First-principles data

Task: estimate the r2SCAN ΔSCF on r2SCAN+rVV10 geometries result for a surface Ta atom (bonded to 5 N, and to Si of the adsorbate; 0.6 Å below the adsorbate-free surface's top heavy atom) beside reacted SiH2I2 (split into H2ISi (on Ta) and I (on Ta)) on distorted, bare (100) slab of cubic TaN (adsorbate coverage of 0.65 per nm²) (remark: its lab check passed, but had no case like this; the thin slab distorts; the surface is metastable, as it has a lower form; the slab is probably too thin, so it may be 0.4 eV off; other products may be lower).
Answer: Ta 4f7/2 CLS relative to the substrate component -0.27 eV, initial-state term of ΔE_B(Ta 4f7/2) relative to the substrate line -0.37 eV and core-hole screening contribution to the Ta 4f7/2 BE shift relative to the substrate signal 0.10 eV